First-principles data

r2SCAN with a full core hole predicts that an O atom (neighbours Ga at 1.84 Å (which has 4 O), In at 2.11 Å (5 O), In at 2.12 Å (4 O); 2.98 Å from the defect) at an O vacancy (charge +2; the missing O was bonded to 2 In and 2 Zn; nearest metals Zn at 2.3 Å, In at 2.5 Å, Zn at 3.1 Å, Ga at 3.3 Å and In at 3.3 Å) in amorphous InGaZnO4 of low density (5.24 g/cm³) (remark: such values missed their lab check; a learned potential made the glass) has a defect-induced shift of the same atom's O K-edge onset of -0.20 eV and a centre-of-gravity shift of the O K-edge absorption spectrum with respect to the same atom in the defect-free cell of -0.03 eV.